solid Zr(C16H22Si)Cl2 (C16H22Si has SMILES CC(C)(C)c1c[cH-]c([Si](C)(C)c2ccc[cH-]2)c1), molecular crystal, space group P21/c, 4 formula units per primitive cell, an ordered model of a disordered crystal by PBE0-D4//rev-vdW-DF2 (remark: the same calculation in rev-vdW-DF2 missed its lab check on differences between like compounds) -> magnitude of the static lattice energy (vibrations neglected) 112.9 kJ mol⁻¹, ΔH_sub(298 K) estimated as ΔE_static − 2RT 108.0 kJ mol⁻¹, D4 dispersion correction to the static sublimation energy 113.6 kJ mol⁻¹
gas-phase dissociative electron attachment e⁻ + Hf(CH2SiMe3)Cl3 → HfCl3 + CH2SiMe3⁻ by ωB97M-V//ωB97X-D3(BJ) (remark: not checked against measurements) -> thermochemical threshold E_th(0 K) 2.72 eV
initially bare CoSi2(111), ending in a Si-Co-Si trilayer, after adsorbing 8.2 H per nm², lateral cell area of 1.10 nm² by r²SCAN+rVV10 -> Q_Bader (mean, before modification) of surface Co that ends up bonded to 1 added H -1.02 e, mean atoms-in-molecules (AIM) Bader charge after the modification for surface Co having 1 added H in its coordination shell -0.91 e, mean d(Co–Si) of intact back bonds, pre-modification, surface Co receiving 1 added H 2.287 Å, mean interatomic distance along intact Co–Si back bonds in the modified surface, for surface Co binding 1 added H 2.307 Å
NiAl(110) (clean surface), C atom (bonded to 2 H, N and C; one of 2 alike) of intact adsorbed SiH3(NEt2), surface coverage 1.08 nm⁻² by PBEsol ΔSCF on r²SCAN+rVV10 geometries (remark: its lab check passed, but had no case like this; the hole is probably overscreened in this small cell) -> binding energy of the C 1s photoemission line (zero at the Fermi level, calibrated using one measured line) 285.89 eV